First-principles data

PET-OMAD-S (machine-learned potential) gives the (110) surface of Zr2Pt2GaSb (I-42d) (4.4 Å film) a surface energy per unit area of 1.65 J m⁻².
CHGNet 0.3.0 (machine-learned potential) gives the (100) surface of Ge2Ni2Tb (I4/mmm) (4.0 Å thick) a surface energy per unit area of 0.90 J m⁻².
PET-OMat-S (machine-learned potential) predicts that the (100) surface of CoLaOP (P4/nmm) (3.9 Å thick) has a surface energy per unit area of 0.89 J m⁻².
DFT (r2SCAN) predicts that the (110) surface of C4NbTa2Ti (P4/mmm) (4.4 Å thick) has a surface energy per unit area of 1.85 J m⁻².
HISS+SOC gives the (010) surface of wolframite-type GaNbO4 (11.1 Å thick) (remark: doubtful: it includes the strain energy of another functional's geometry) a surface energy per unit area of 1.26 J m⁻².
hybrid DFT (HSE06) gives the (110) surface of Hf2ZrIrN (Cmcm) (6.2 Å film) (remark: doubtful: it includes the strain energy of another functional's geometry) a surface energy per unit area of 2.15 J m⁻².
MACE-MPA-0 (machine-learned potential) predicts that the (100) surface of ZrRh2 (Pnma) (5.5 Å film) has a surface energy per unit area of 1.96 J m⁻².
r2SCAN+SOC gives the (100) surface of PPd2Sn (Pnma) (13.8 Å thick) (remark: doubtful: it includes the strain energy of another functional's geometry) a surface energy per unit area of 0.95 J m⁻².
PET-OMat-S (machine-learned potential) predicts that the (001) surface of Nb8TaTi2 (C2/m) (12.3 Å thick) has a surface energy per unit area of 2.05 J m⁻².
MEAM (force field) predicts that the (10-11) surface of Co8V5 (R-3m) (7.8 Å thick) has a surface energy per unit area of 2.27 J m⁻².
MACE-MPA-0 (machine-learned potential) predicts that the (101) surface of Bi2Ti (I4/mcm) (4.5 Å thick) has a surface energy per unit area of 0.60 J m⁻².
DFT (r2SCAN) gives the (110) surface of Br6Cs2Ge (Fm-3m) (7.5 Å thick) a surface energy per unit area of 0.12 J m⁻².